r2SCAN on r2SCAN+rVV10 geometries predicts that an O atom (in C5H8O2; bonded to H and C; donating an H bond to O) of reacted acetylacetone (enol) (turned into C6H11O2 (with CH3 from the slab, on Si)) on α-cristobalite SiO2(101) with 4.9 Si-CH3 per nm² (coverage 0.61 per nm²) (remark: other products may be lower) has a Bader charge on O in the ground state of -1.29 e, a final-state Bader charge of O, including the core-hole charge of -0.78 e and an increase in the adsorbate's Bader electron population with the core hole (an overestimate of the charge transfer) of 0.16.